First-principles data

* TiO₂ in the rutile structure with Ba on 1 of the Ti sites and 1 O site left vacant in 8 formula units, lowest-energy config. found, stress = 0, SG Cm: DD-PBE0 on r²SCAN+rVV10 geometries (remark: not checked against measurements; the rutile cell is partly reconstructed) computed bandgap 4.22 eV
* wz-Al₀.₆₇Sc₀.₃₃N with a cation-site In concentration of 8.33%, fully relaxed, single Al₂₈Sc₁₆In₄N₄₈ SQS: PBEsol (remark: the same calculation in HSE06 missed its lab check) computed bandgap (counting any defect levels) 3.06 eV